When Al₁₀Cu₂Pt₃Ag (space group Amm2) is calculated with r2SCAN (remark: doubtful), the energy of mixing from Ag2CuAl5 and Pt2CuAl5 in the Cmmm structure is 2.558 meV/atom.